## Sr2BiInO6 [P21/c]
DFT-r2SCAN results
E_form: -2.2 eV/atom

## Sr₂ZnTaO₆ [P2₁/c]
DFT-r2SCAN results
E_form: -2.7 eV/atom

## Ta₁₁Nb [Cmmm]
DFT-r2SCAN results
E_form: 0.0 eV/atom

## Ti4IrAg [P4/mmm]
DFT-r2SCAN results
E_form: -0.4 eV/atom

## NbMo4 [C2/m]
DFT-r2SCAN results
E_form: -0.1 eV/atom

## Sc5Ta [Amm2]
DFT-r2SCAN results
E_form: 0.1 eV/atom

## Ba₄Ag [Pm-3m]
DFT-r2SCAN results
E_form: -0.1 eV/atom

## EuUO₃ [Pnma]
r2SCAN+U results
E_form: -3.4 eV/atom

## MgZnSnF₆ [P312]
DFT-r2SCAN results
E_form: -2.9 eV/atom

## LaTiN2 [P4/nmm]
DFT-r2SCAN results
E_form: -1.7 eV/atom

## K₂AgMnBr₅ [Cmc2₁]
r2SCAN+U+rVV10 results
E_form: -1.4 eV/atom

## TlCaPuBr₆ [P-31c]
r2SCAN+U results
E_form: -1.9 eV/atom